Calculated properties

Calculations on the aqueous equilibrium [Bi(H2O)8]³⁺ + Br⁻ ⇌ [BiBr(H2O)7]²⁺ + H2O with ωB97M-V/SMD//B3LYP-D4 with no outer waters (remark: this method missed its lab check; the method's mean absolute error on like measurements is 9.3 log units) yield a log10 of the binding constant at 25 °C of 8.7 and a standard Gibbs energy of reaction at 25 °C of -49.7 kJ/mol.
Calculations on S in an interstitial position in anatase titanium dioxide (lowest-energy state along the hop path) with r²SCAN (remark: not checked against measurements) yield a lowest principal value of the elastic dipole (positive if it expands the crystal) (charge +2, Fermi level at the valence band top) of 10.9 eV, a middle principal value of the elastic dipole (positive if it expands the crystal) (charge +2, Fermi level at the valence band top) of 18.8 eV and a highest principal value of the elastic dipole (positive if it expands the crystal) (charge +2, Fermi level at the valence band top) of 21.8 eV.